Simulation summary

## orthorhombic NiCdGa in Amm2
HSE06 results
atomic volume: 17.1 Å³ per atom